r²SCAN+U predicts that LiNi3NbO6 in C2 (element: Li) has an energy above the convex hull with all lithium removed of 109 meV/atom.
r²SCAN+U gives NaCa2Fe2O5 in C2 a maximum on-site magnetic moment of 4.00 Bohr magnetons, a magnetisation μ$_{0M}$ of 0.00 T and an energy advantage of parallel spin alignment over the best alternative arrangement of -3.9 meV per magnetic atom.
DFT (PBE) predicts that Cs3LiBS4 in C2/m has a crystallographic density D$_{x}$ of 2.84 g cm⁻³, an E$_{compound}$ − E$_{competing}$ phases of 39 meV/atom and an E$_{coh}$ per atom of 3.50 eV/atom.
hybrid DFT (HSE06) predicts that KB$_{2}$PO$_{6}$ in Ama2 has a computed E$_{g}$ (direct) of 8.49 eV.
rev-vdW-DF2 predicts that GeO$_{2}$ (germania) in P$\bar{3}$1m has a net spin moment of 0.00 μ_B/atom.
AFQMC on cohesion (against r²SCAN) predicts that Si$_{2}$ON$_{2}$ (disilicon dinitride oxide) in Cmc2$_{1}$ has an auxiliary-field quantum Monte Carlo correction to the cohesive energy of 0.05 eV/atom.
r²SCAN+U gives Li$_{3}$V$_{2}$O$_{5}$ in P2$_{1}$/m a net spin moment of 0.00 μ_B/atom.
r²SCAN+rVV10 gives YAuO$_{2}$ in R$\bar{3}$m a formation energy from the elements of -2.46 eV/atom.